First-principles data

ordered W0.5Mo0.5O3, two-dimensional (2D) nanosheet, both in-plane lattice constants changed by -0.75% / LDA / E(ε) − E(0): 1.653 meV per atom / mean in-plane stress (σxx + σyy)/2 (negative in compression): -2.108 N/m
Rb2Mn2NiO4 (C2/c, monoclinic) / PBE+U / ΔEf: -1.59 eV per atom
ordered Mg0.5Cd0.5SnO3 (R3, rhombohedral) / SevenNet-l3i5 (machine-learned potential) / average volume per atom: 12.6 Å3/atom
YFe6Al6 (Immm, orthorhombic) / PBE / largest atomic spin magnetic moment: 1.870 μ_B
In2Ge2O5 (P-3m1, trigonal) / rVV10 (remark: without LO-TO splitting) / highest phonon wavenumber at q = 0 (without LO–TO splitting): 463 cm⁻¹
ordered Hf0.4Zr0.6O2 (I4/mmm, tetragonal), (001) biaxial strain, ε = +2% / PBE / average volume per atom: 11.4 Å3/atom
HfO2 (Pca21), +1.5% shear strain between [100] and [010] / PBEsol / average nearest-neighbor distance: 2.061 Å / shortest O–neighbor distance in the first coordination shell: 2.028 Å / largest O–ligand distance in the first coordination shell: 2.235 Å
Cs2NaLaCl6 (P4/mmm) / PBEsol / frequency of the lowest Γ-point optical mode (negative values denote imaginary frequencies): -41.60 cm⁻¹
CuCo3Cr4O12 (R3, rhombohedral) / PBE+U / net magnetization: 0.80 Bohr magnetons per atom
NaCr4Bi12 (Immm) / PBE / average volume per atom: 29.4 Å3/atom
Y2GaAsN4 (P3m1, trigonal), at a pressure of 3 GPa / PBE / electronic density of states near the Fermi level (within about 0.2 eV): 0.076 states/eV per atom
MoN (P63/mmc), +0.8% uniaxial strain along [0001] / PBEsol / strain averaged over the two transverse directions: -0.188 %
VNbO4 (I-4m2, tetragonal), AFM, alternating (001) planes / PBEsol / average volume per atom: 11.9 Å3/atom
Cr3SiP (P-421m, tetragonal) / PBEsol / electronic density of states near the Fermi level (within about 0.2 eV): 0.618 states/eV per atom / DOS spin polarization near EF: 48.73 % / largest atomic spin magnetic moment: 1.317 μ_B
zinc-blende InP (F-43m, cubic) / revPBE / theoretical smallest valence-to-conduction band gap at the same k-point: 0.428 eV; vs experiment: band gap = 1.42 eV (zincblende, direct)
CsCl-type AgF, (001) biaxial strain, ε = +1% / PET-OMat-S (machine-learned potential) (remark: without LO-TO splitting) / highest phonon wavenumber at q = 0 (without LO–TO splitting): 120 cm⁻¹; vs experiment: unstrained AgF (NaCl structure, Fm-3m): zone-centre TO phonon = 5.1 THz, or 170 cm⁻¹
La2CoZrO6 (Fm-3m) / PBE (remark: not the ground state; doubtful: the run may have ended in a false, metastable or unconverged electronic or spin state) / ΔEf: -2.68 eV per atom
CaCl2-type CaBr2 (Pnnm) / r²SCAN+D4 / theoretical smallest valence-to-conduction band gap at the same k-point: 5.149 eV
CePdBi (F-43m, cubic) / PBEsol / ΔEf: -0.79 eV per atom
Li3FeN2 (Ibam), at 12 GPa / PBEsol / electronic density of states near the Fermi level (within about 0.4 eV): 0.392 states/eV per atom / DOS spin polarization near EF: -18.00 % / largest atomic spin magnetic moment: 0.307 μ_B
delta′-Ti2N (I41/amd, tetragonal), (001) biaxial strain, ε = +0.75% / PBEsol / a: 4.139 Å / lattice parameter c: 8.737 Å / mass density: 4.871 g/cm^3 / average nearest-neighbor distance: 2.026 Å / shortest Ti–neighbor distance in the first coordination shell: 2.026 Å / largest Ti–ligand distance in the first coordination shell: 2.075 Å; vs experiment: unstrained Ti2N (P42/mnm): density = 4.913 g/cm³ (X-ray density); unstrained Ti2N (α, tetragonal, I41/amd): a = 4.14, c = 8.805 Å
ordered InGa0.5Al0.5O3 (P-6m2, hexagonal), (0001) plane strained biaxially by +1%, remaining dimensions unchanged / HSE06@PBE / theoretical smallest valence-to-conduction band gap at the same k-point: 3.592 eV
ZnZrH6 (R-3m, rhombohedral), at a pressure of 10 GPa / PBEsol (remark: doubtful) / electronic density of states near the Fermi level (within about 0.2 eV): 0.075 states/eV per atom
BaHfInSn2 (Cmmm, orthorhombic) / PBEsol / electronic density of states near the Fermi level (within about 0.2 eV): 0.646 states/eV per atom